DFT results

[DFT-r2SCAN] C (Fd-3m), Mg on C's site next to interstitial C, charge -2 (remark: such values missed their lab check): initial-state C 1s core-level shift (CLS) in binding energy vs. pristine bulk, mean over 2 atoms 2.6 Å from the defect centre = -1.78 eV, initial-state C 1s BE shift vs. pristine bulk (one atom, 2.9 Å from defect center) = -0.88 eV, initial-state C 1s core-level shift (CLS) in binding energy vs. pristine bulk, mean over 2 atoms 3.0 Å from the defect centre = -4.53 eV, initial-state C 1s core-level shift (CLS) in binding energy vs. pristine bulk, mean over 2 atoms 3.1 Å from the defect centre = -1.94 eV, initial-state C 1s BE shift vs. pristine bulk (one atom, 3.3 Å from defect center) = -4.32 eV, initial-state C 1s BE shift vs. pristine bulk (one atom, 3.4 Å from defect center) = -2.17 eV
[r²SCAN on HSE06 geometries] beta-Si3N4, C_{N}–C_{Si}, charge +2, spin 1/2, on the N site with 3 Si at a mean 1.73 Å, about Cs symmetry, nucleus: N with 3 Si at 1.73 to 1.76 Å, 3.04 Å from the atom with the most spin, mean of 2 alike: ¹⁴N nuclear quadrupole coupling constant = -1.93 MHz, Voronoi spin population of the atom = 0.021 electrons
[DFT-r2SCAN] Si_ad on Hf/Si-terminated HfSi(001) (FeB prototype), ideal surface with the energetically preferred termination (remark: not checked against measurements; a lower path may exist; this ideal face wouldn't be stable in equilibrium): ν0 across [010] from the Vineyard formula = 11 THz, magnitude of the imaginary mode frequency at the saddle point for the hop across [010] = 3.3 THz
[transition-state theory on optB88-vdW//r²SCAN+rVV10] bare Cu(111), reaction MoO2Cl2 → MoO2Cl* + Cl* at a full inhibitor layer of acetylacetone (enol) (bound by Hacac → C5H7O2* + ½ H2; 2.7 per nm²), 1.48 nm² cell, gas at 10 Pa (remark: not checked against measurements; from a constrained structure, not a true saddle; the inhibitors move aside, over an unknown barrier; the top may be a constrained point on the way into the layer; with estimated vibrations): log10(k_rev/s⁻¹) at 400 °C = 5.5